First-principles data

[DFT (PBEsol)] InAlPAs (space group Pmm2), +3% uniaxial strain along [001], other dimensions held (remark: doubtful): static dielectric constant ε_0 = 13.9